According to CCSD(T)//ωB97X-D3(BJ), the gas-phase ligand exchange ZrCl4 + BBr3 → ZrBrCl3 + BBr2Cl (remark: not checked against measurements; its basis overbinds saddles with such heavy atoms, so the barrier is probably too low) has an enthalpy of the singlet transition state for step 2 of 2 relative to the separated reactants at 298 K of -6.4 kJ/mol.

At the ωB97M-V//ωB97X-D3(BJ) level, Mo(CH2CHCHCH2)2 + H2 → MoH2(CH2CHCHCH2)2 (gas phase, oxidative addition) (remark: this method missed its lab check on activation energies; a lower saddle may exist) shows a relative enthalpy of the triplet transition state for step 1 of 2 at 298 K (separated reactants = 0) of -3.5 kJ/mol.

At the PBE0-D3(BJ)//ωB97X-D3(BJ) level, the gas-phase oxidative addition Ru(CH2CHCH2)2 + CH4 → RuH(CH2CHCH2)2(CH3) (remark: the same calculation in ωB97M-V missed its lab check on activation energies) shows an enthalpy of the singlet transition state for step 2 of 2 relative to the separated reactants at 298 K of 20.1 kJ/mol.

At the r2SCAN-D4//ωB97X-D3(BJ) level, gas-phase ligand exchange between TaI5 and TiCl4 to form TaClI4 and TiCl3I (remark: not checked against measurements) shows an enthalpy of the singlet transition state for step 2 of 2 relative to the separated reactants at 298 K of 1.3 kJ/mol.

At the PW6B95-D3(BJ)//ωB97X-D3(BJ) level, gas-phase ligand exchange between ReCl5 and Al(CH3)3 to form Re(CH3)Cl4 and Al(CH3)2Cl (remark: not checked against measurements; a far lower saddle may exist; strong spin-orbit coupling is left out) shows a relative enthalpy of the triplet transition state for step 2 of 2 at 298 K (separated reactants = 0) of -68.0 kJ/mol.

At the PW6B95-D3(BJ)//ωB97X-D3(BJ) level, gas-phase ligand exchange between ScCl3 and SiF4 to form ScCl2F and SiClF3 (remark: not checked against measurements; the saddle lies below the separated products; part of the path wasn't followed, so the barrier may be higher) shows an enthalpy barrier at 298 K for the singlet channel relative to the free reactants of 2.4 kJ/mol.

At the PW6B95-D3(BJ)//ωB97X-D3(BJ) level, the gas-phase protolysis Ru(CH3)Cp(CO)2 + CH3OH → Ru(CH3O)Cp(CO)2 + CH4 (remark: the same calculation in ωB97M-V missed its lab check on activation energies) shows an enthalpy of the singlet transition state for step 1 of 2 relative to the separated reactants at 298 K of 158.3 kJ/mol.